First-principles data

Compound  Space group  Functional  Result
cubic Cs<sub>2</sub>LaPuO<sub>6</sub> (cesium lanthanum plutonium oxide)  Fm-3m, No. 225  r2SCAN meta-GGA  E<sub>hull</sub> 0.0 meV per atom; atomisation energy per atom 5.22 eV per atom; mass density 6.93 g cm⁻³; E<sub>form</sub> (SOC) -2.726 eV per atom
tetragonal W<sub>2</sub>NiB<sub>2</sub> (tungsten nickel boride)  P4/mbm, No. 127  r2SCAN meta-GGA  principal component of the electric field gradient at the tungsten site -9.13 ×10²¹ V/m²; electric field gradient asymmetry η at the tungsten nucleus 0.18; principal component of the electric field gradient at the nickel site -2.21 ×10²¹ V/m²; electric field gradient asymmetry η at the nickel nucleus 0.00; magnitude of C<sub>Q</sub>(Ni) 8.66 MHz; Ni NQR frequency ν<sub>NQR</sub> (highest line) 4.33 MHz
trigonal BaUTaO<sub>6</sub> (barium uranium tantalum oxide)  P-31c, No. 163  r2SCAN+U  m<sub>e</sub>* 11.00 m0
triclinic Ac<sub>2</sub>AgPuO<sub>8</sub> (actinium silver plutonium oxide)  P-1, No. 2  r2SCAN meta-GGA  Bader partial charge averaged over Ag sites 1.13 e; Bader partial charge averaged over Ac sites 2.34 e; Bader partial charge averaged over Pu sites 2.76 e; Bader partial charge averaged over O sites -1.07 e
monoclinic Li<sub>5</sub>ReO<sub>5</sub> (lithium rhenium oxide)  C2/m, No. 12  r2SCAN meta-GGA  E<sub>hull</sub> 41 meV per atom; atomisation energy per atom 4.71 eV per atom; mass density 4.86 g cm⁻³; E<sub>form</sub> (SOC) -2.015 eV per atom
SrLuCuSe3  Cmcm  r2SCAN meta-GGA  heat of formation -1.8 eV per atom
orthorhombic Hf-Ru-Ir compound Hf<sub>6</sub>Ru<sub>5</sub>Ir  Immm, No. 71  r2SCAN meta-GGA  cell volume per atom 17 Å³ per atom
SrCeAsP  R3m  r2SCAN+rVV10 shifted to the HSE06 gap  n<sub>o</sub>(589 nm) 4.45; refractive index n<sub>c</sub> at 589 nm 3.52